Calculated properties

Experimentally, Mg2Al4Si5O18 (Cccm) has a shear modulus of 45 GPa (cordierite, ceramic), a Young's modulus of 130 GPa (cordierite, ceramic), a Poisson's ratio of 0.31 (cordierite, ceramic, 296 K) and a density of 2.508 g/cm³ (cordierite, X-ray density). Experimentally, Mg2Al4Si5O18 (cordierite) has a bulk modulus of 117 GPa (ceramic, derived from measured Young's and shear moduli, 97% dense, resonance). With DFT-r2SCAN, we obtain for Mg$_{2}$Al$_{4}$Si$_{5}$O$_{18}$ (Cccm, No. 66) a modulus of rigidity (G) of 54.4 GPa, a modulus of elasticity of 144 GPa, a Poisson's ratio ν of 0.32, a calculated density of 2.50 g/cm³, an inverse volume compressibility of 133 GPa and a Ranganathan–Ostoja-Starzewski anisotropy index of 0.07. With DFT-r2SCAN, we obtain for ThRhAl (P$\bar{6}$2m, No. 189) a modulus of rigidity (G) of 44.3 GPa, a modulus of elasticity of 119 GPa, a Poisson's ratio ν of 0.34, a calculated density of 9.76 g/cm³, an inverse volume compressibility of 122 GPa and a Ranganathan–Ostoja-Starzewski anisotropy index of 0.18. Calculations on Ti$_{2}$NbMo (Cmcm, No. 63) with DFT-r2SCAN yield a modulus of rigidity (G) of 33.6 GPa, a modulus of elasticity of 94.0 GPa, a Poisson's ratio ν of 0.40, a calculated density of 7.06 g/cm³, an inverse volume compressibility of 154 GPa and a Ranganathan–Ostoja-Starzewski anisotropy index of 5.0. Calculations on YAgSn$_{2}$S$_{4}$ (P2/m, No. 10) with DFT-r2SCAN yield a modulus of rigidity (G) of 27.2 GPa, a modulus of elasticity of 71.8 GPa, a Poisson's ratio ν of 0.32, a calculated density of 5.05 g/cm³, an inverse volume compressibility of 65.7 GPa and a Ranganathan–Ostoja-Starzewski anisotropy index of 0.73. When Pd2As (P-62m) is measured, the density is 10.33 g/cm³ (β, Fe2P type (C22), directly measured density). With DFT-r2SCAN, we obtain for Pd$_{2}$As (P$\bar{6}$2m, No. 189) a modulus of rigidity (G) of 14.9 GPa, a modulus of elasticity of 43.4 GPa, a Poisson's ratio ν of 0.45, a calculated density of 10.2 g/cm³, an inverse volume compressibility of 151 GPa and a Ranganathan–Ostoja-Starzewski anisotropy index of 0.64. Calculations on Ti$_{2}$Co$_{2}$IrPtAl$_{2}$ (P$\bar{4}$m2, No. 115) with DFT-r2SCAN yield a modulus of rigidity (G) of 99.0 GPa, a modulus of elasticity of 255 GPa, a Poisson's ratio ν of 0.29, a calculated density of 9.92 g/cm³, an inverse volume compressibility of 199 GPa and a Ranganathan–Ostoja-Starzewski anisotropy index of 0.62. With r2SCAN+rVV10, we obtain for C$_{6}$H$_{8}$Cl$_{4}$N$_{4}$Pd (P2$_{1}$/c, No. 14) a modulus of rigidity (G) of 9.9 GPa, a modulus of elasticity of 26.3 GPa, a Poisson's ratio ν of 0.32, a calculated density of 2.35 g/cm³, an inverse volume compressibility of 19.0 GPa and a Ranganathan–Ostoja-Starzewski anisotropy index of 7.2. Calculations on K$_{7}$NbAs$_{4}$ (Pmn2$_{1}$, No. 31) with r2SCAN+rVV10 yield a modulus of rigidity (G) of 6.7 GPa, a modulus of elasticity of 18.2 GPa, a Poisson's ratio ν of 0.35, a calculated density of 2.91 g/cm³, an inverse volume compressibility of 19.2 GPa and a Ranganathan–Ostoja-Starzewski anisotropy index of 6.7. Calculations on LaAg$_{3}$P$_{2}$S$_{8}$ (C2/c, No. 15) with DFT-r2SCAN yield a modulus of rigidity (G) of 11.2 GPa, a modulus of elasticity of 30.7 GPa, a Poisson's ratio ν of 0.37, a calculated density of 4.00 g/cm³, an inverse volume compressibility of 37.4 GPa and a Ranganathan–Ostoja-Starzewski anisotropy index of 1.4. Experimentally, CdSnO3 (Pnma) has a density of 7.615 g/cm³ (perovskite type, X-ray cell volume). Experimentally, CdSnO3 (phase not stated) has a bulk modulus of 185 GPa. With DFT-r2SCAN, we obtain for CdSnO3 (Pnma) a modulus of rigidity (G) of 82.6 GPa, a modulus of elasticity of 216 GPa, a Poisson's ratio ν of 0.31, a calculated density of 7.65 g/cm³, an inverse volume compressibility of 186 GPa and a Ranganathan–Ostoja-Starzewski anisotropy index of 0.02. Calculations on KCaBe$_{2}$(BO$_{3}$)$_{2}$F (P$\bar{3}$1c, No. 163) with DFT-r2SCAN yield a modulus of rigidity (G) of 55.6 GPa, a modulus of elasticity of 143 GPa, a Poisson's ratio ν of 0.28, a calculated density of 2.78 g/cm³, an inverse volume compressibility of 104 GPa and a Ranganathan–Ostoja-Starzewski anisotropy index of 1.2. Calculations on Sc$_{2}$MgB$_{6}$ (P6/mmm, No. 191) with DFT-r2SCAN yield a modulus of rigidity (G) of 183 GPa, a modulus of elasticity of 412 GPa, a Poisson's ratio ν of 0.12, a calculated density of 3.34 g/cm³, an inverse volume compressibility of 180 GPa and a Ranganathan–Ostoja-Starzewski anisotropy index of 0.20. With DFT-r2SCAN, we obtain for Mn₂Os(CN)₆ (manganese hexacyanoosmate(II)) (P3̄1m) a modulus of rigidity (G) of 29.3 GPa, a modulus of elasticity of 77.2 GPa, a Poisson's ratio ν of 0.32, a calculated density of 3.56 g/cm³, an inverse volume compressibility of 66.2 GPa and a Ranganathan–Ostoja-Starzewski anisotropy index of 1.5. With DFT-r2SCAN, we obtain for LaCoAl$_{2}$ (Cmcm, No. 63) a modulus of rigidity (G) of 44.2 GPa, a modulus of elasticity of 111 GPa, a Poisson's ratio ν of 0.25, a calculated density of 5.50 g/cm³, an inverse volume compressibility of 66.5 GPa and a Ranganathan–Ostoja-Starzewski anisotropy index of 1.4. With DFT-r2SCAN, we obtain for Y8Mg (Fmmm) a modulus of rigidity (G) of 19.6 GPa, a modulus of elasticity of 50.2 GPa, a Poisson's ratio ν of 0.28, a calculated density of 4.16 g/cm³, an inverse volume compressibility of 38.5 GPa and a Ranganathan–Ostoja-Starzewski anisotropy index of 2.7. Calculations on La$_{3}$Ni$_{3}$Cu (Cmcm, No. 63) with DFT-r2SCAN yield a modulus of rigidity (G) of 12.0 GPa, a modulus of elasticity of 34.2 GPa, a Poisson's ratio ν of 0.42, a calculated density of 7.62 g/cm³, an inverse volume compressibility of 72.9 GPa and a Ranganathan–Ostoja-Starzewski anisotropy index of 1.3. As measured, SrSnO3 (orthorhombic, Pnma) has a density of 6.56 g/cm³ (powder, X-ray density). With DFT-r2SCAN, we obtain for SrSnO$_{3}$ (C2/m, No. 12) a modulus of rigidity (G) of 38.6 GPa, a modulus of elasticity of 104 GPa, a Poisson's ratio ν of 0.35, a calculated density of 5.67 g/cm³, an inverse volume compressibility of 111 GPa and a Ranganathan–Ostoja-Starzewski anisotropy index of 3.5. With DFT-r2SCAN, we obtain for Y$_{2}$Cu$_{4}$InGe$_{3}$ (P$\bar{4}$m2, No. 115) a modulus of rigidity (G) of 49.3 GPa, a modulus of elasticity of 128 GPa, a Poisson's ratio ν of 0.29, a calculated density of 7.28 g/cm³, an inverse volume compressibility of 103 GPa and a Ranganathan–Ostoja-Starzewski anisotropy index of 0.29. Calculations on BiInTe (Pnma, No. 62) with r2SCAN+rVV10 yield a modulus of rigidity (G) of 14.7 GPa, a modulus of elasticity of 36.9 GPa, a Poisson's ratio ν of 0.25, a calculated density of 7.23 g/cm³, an inverse volume compressibility of 21.4 GPa and a Ranganathan–Ostoja-Starzewski anisotropy index of 2.5. With DFT-r2SCAN, we obtain for Sr4CuZnW2O12 (P4/m) a modulus of rigidity (G) of 45.7 GPa, a modulus of elasticity of 124 GPa, a Poisson's ratio ν of 0.36, a calculated density of 6.95 g/cm³, an inverse volume compressibility of 147 GPa and a Ranganathan–Ostoja-Starzewski anisotropy index of 1.1. With DFT-r2SCAN, we obtain for Cu$_{3}$CoS$_{4}$ (I$\bar{4}$2m, No. 121) a modulus of rigidity (G) of 21.8 GPa, a modulus of elasticity of 60.5 GPa, a Poisson's ratio ν of 0.38, a calculated density of 4.58 g/cm³, an inverse volume compressibility of 87.6 GPa and a Ranganathan–Ostoja-Starzewski anisotropy index of 0.78. Calculations on Na$_{4}$TiO$_{4}$ (P$\bar{1}$, No. 2) with DFT-r2SCAN yield a modulus of rigidity (G) of 29.3 GPa, a modulus of elasticity of 75.3 GPa, a Poisson's ratio ν of 0.28, a calculated density of 2.70 g/cm³, an inverse volume compressibility of 57.7 GPa and a Ranganathan–Ostoja-Starzewski anisotropy index of 0.38. Calculations on Cu$_{2}$Mn(AsO$_{4}$)$_{2}$ (P$\bar{1}$, No. 2) with r2SCAN+U yield a modulus of rigidity (G) of 38.5 GPa, a modulus of elasticity of 102 GPa, a Poisson's ratio ν of 0.33, a calculated density of 4.87 g/cm³, an inverse volume compressibility of 94.5 GPa and a Ranganathan–Ostoja-Starzewski anisotropy index of 2.4. In experiments on Ti(HPO4)2·H2O (P21/c), the density is 2.61 g/cm³ (α). Calculations on alpha-titanium phosphate (Ti(HPO$_{4}$)$_{2}$·H$_{2}$O) with r2SCAN+rVV10 yield a modulus of rigidity (G) of 34.6 GPa, a modulus of elasticity of 76.5 GPa, a Poisson's ratio ν of 0.10, a calculated density of 2.72 g/cm³, an inverse volume compressibility of 31.0 GPa and a Ranganathan–Ostoja-Starzewski anisotropy index of 1.6. Calculations on ScAuZn (P$\bar{6}$2m, No. 189) with DFT-r2SCAN yield a modulus of rigidity (G) of 32.8 GPa, a modulus of elasticity of 89.4 GPa, a Poisson's ratio ν of 0.36, a calculated density of 9.42 g/cm³, an inverse volume compressibility of 105 GPa and a Ranganathan–Ostoja-Starzewski anisotropy index of 0.88. Calculations on Be$_{3}$Mn$_{4}$Si$_{3}$O$_{12}$Se (P$\bar{4}$3n, No. 218) with r2SCAN+U yield a modulus of rigidity (G) of 46.4 GPa, a modulus of elasticity of 123 GPa, a Poisson's ratio ν of 0.33, a calculated density of 3.43 g/cm³, an inverse volume compressibility of 121 GPa and a Ranganathan–Ostoja-Starzewski anisotropy index of 0.19. Calculations on BaMg$_{2}$PtIn (I4mm, No. 107) with DFT-r2SCAN yield a modulus of rigidity (G) of 15.1 GPa, a modulus of elasticity of 40.9 GPa, a Poisson's ratio ν of 0.36, a calculated density of 6.28 g/cm³, an inverse volume compressibility of 46.6 GPa and a Ranganathan–Ostoja-Starzewski anisotropy index of 0.72. Calculations on Mg$_{4}$In$_{2}$Sn$_{3}$ (P$\bar{1}$, No. 2) with DFT-r2SCAN yield a modulus of rigidity (G) of 14.1 GPa, a modulus of elasticity of 38.5 GPa, a Poisson's ratio ν of 0.37, a calculated density of 5.31 g/cm³, an inverse volume compressibility of 48.0 GPa and a Ranganathan–Ostoja-Starzewski anisotropy index of 0.41. As measured, Cu2ZnSiSe4 (Pmn21) has a density of 5.25 g/cm³. Calculations on stannite-type Cu$_{2}$ZnSiSe$_{4}$ with DFT-r2SCAN yield a modulus of rigidity (G) of 31.4 GPa, a modulus of elasticity of 82.3 GPa, a Poisson's ratio ν of 0.31, a calculated density of 5.27 g/cm³, an inverse volume compressibility of 71.9 GPa and a Ranganathan–Ostoja-Starzewski anisotropy index of 0.75. Calculations on Ti2MoGe2 (P4/mbm) with DFT-r2SCAN yield a modulus of rigidity (G) of 86.9 GPa, a modulus of elasticity of 223 GPa, a Poisson's ratio ν of 0.28, a calculated density of 7.19 g/cm³, an inverse volume compressibility of 166 GPa and a Ranganathan–Ostoja-Starzewski anisotropy index of 1.0. With r2SCAN+rVV10, we obtain for Cs$_{2}$Te$_{5}$ (Cmcm, No. 63) a modulus of rigidity (G) of 8.1 GPa, a modulus of elasticity of 20.9 GPa, a Poisson's ratio ν of 0.30, a calculated density of 5.14 g/cm³, an inverse volume compressibility of 16.9 GPa and a Ranganathan–Ostoja-Starzewski anisotropy index of 2.9. Calculations on LaIr$_{4}$Ge$_{6}$ (I$\bar{4}$2m, No. 121) with DFT-r2SCAN yield a modulus of rigidity (G) of 67.6 GPa, a modulus of elasticity of 178 GPa, a Poisson's ratio ν of 0.32, a calculated density of 11.2 g/cm³, an inverse volume compressibility of 161 GPa and a Ranganathan–Ostoja-Starzewski anisotropy index of 1.6.